Simulation summary

crystal & space group & case & method & remark & result \\
\hline
Si3As4 & P31c & -3.6% biaxial strain in the (0001) plane, other dimensions held & DFT-PBEsol & - & ⟨d$_{NN}$⟩ 2.346 angstrom; shortest As–neighbor distance in the first coordination shell 2.330 angstrom; longest As–X distance (X = first-shell neighbor) 2.417 angstrom \\
monoclinic Mn2YO4 & C2/c, No. 15 & - & SevenNet-l3i5 (machine-learned potential) & not the ground state & cell volume per atom 13 A^3/atom \\
Mg3CoF8 & Cmmm & +2% biaxial strain in the (100) plane, other dimensions held & DFT-PBEsol & - & net magnetization 0.2 Bohr magnetons per atom \\
GeBiInTe$_{4}$ & - & 2D slab & HSEsol & doubtful & E$_{vac}$ − E$_{VBM}$ 5.5 eV \\